Computed values

| Compound | Symmetry | Theory | Remark | ΔE_mix vs. Pnma BiInO₃ and Pnma LaInO₃ [meV atom⁻¹] |
|---|---|---|---|---|
| orthorhombic LaBiIn₂O₆ | Pmn2₁, orthorhombic | r²SCAN0 | doubtful: it includes the strain energy of another functional's geometry | 6.803 |